SG4 run on orthorhombic CuAgAs₂S₂ (space group Pmc2₁, #26), 1 + 1 superlattice finished: computed band gap = 0.00 eV
GGA-PBEsol run on tetragonal ordered Hf₀.₅Zr₀.₅TaGe (space group I4mm, #107) finished: energy of formation = -0.66 eV/atom
HSEsol run on Mg2Cd2CoCu3 (space group P4mm), 1 + 1 superlattice finished: computed band gap = 0.00 eV
SOGGA run on tetragonal PtCo₄ (space group I4/m, #87) finished: density of states within about 0.4 eV of the Fermi level = 1.153 states/eV per atom, spin polarisation near the Fermi level = -55.49 %, largest spin moment on one atom = 1.677 μB
GGA-PBEsol run on rhombohedral Sc₄CoZnAl₂ (space group R-3m, #166) finished: density = 4.197 g/cm³, mean distance to the nearest neighbour = 2.788 Å, lattice constant a = 4.654 Å, lattice constant c = 22.66 Å, mean distance from Al to its 14 nearest neighbours = 3.034 Å
BEEF-vdW run on Cu2AlGaS4 (space group I-4), 1 + 1 superlattice finished: onset of strong absorption (10 per μm) = 2.243 eV, reflectance at 589 nm = 27.68 %, refractive index at 589 nm = 3.199, extinction coefficient at 589 nm = 0.248, refractive index at 193 nm = 2.502, extinction coefficient at 193 nm = 1.565
GGA-PBEsol run on tetragonal TaNb₂Ge₂ (space group P4/mbm, #127) finished: energy of formation = -0.48 eV/atom
PBEsol+DMFT run on trigonal ZrNbC (space group P3m1, #156), 1 + 1 superlattice finished: largest lasting moment of a d shell in the paramagnet = 0.105 μB, largest instantaneous moment of a d shell = 1.690 μB, mass enhancement of the quasiparticles = 1.047
r2SCAN meta-GGA run on trigonal HfRh₂P₂ (space group P-3m1, #164) finished: computed band gap = 0.00 eV
HSE03 run on MnSeTe, sheet, two layers, turned 180°, Se over Se finished: net moment = 1.02 μB/atom
GGA-PBEsol run on Sb₂S₂Te, sheet, two layers, parallel, S over S finished: electron affinity = 4.76 eV
r2SCAN meta-GGA run on MnCoGe (space group P63/mmc) (remark: doubtful) finished: volume = 12.7 Å³/atom